First-principles data

1. BaMnAl3 (space group Pm-3m): DFT-LDA (remark: doubtful) average DOS within approximately ±0.4 eV of the Fermi level 0.447 states/eV per atom
2. platinum palladium telluride Pt₃PdTe₈ (space group C2/m), substitutional I impurity at the Te site (site 1 of 3), 1 out of 24: SG4 average DOS within approximately ±0.4 eV of the Fermi level 0.430 states/eV per atom
3. damiaoite (PtIn₂), substitutional Ta impurity at the In site, 12.5% Ta doping: r2SCAN meta-GGA (remark: doubtful: the k-mesh, or the interpolation on it, may be too coarse) average DOS within approximately ±0.4 eV of the Fermi level 0.389 states/eV per atom
4. Ni10Sn3 (space group P63/m), Sb substituting for Sn, 1 in 6: MS0 average DOS within approximately ±0.4 eV of the Fermi level 1.080 states/eV per atom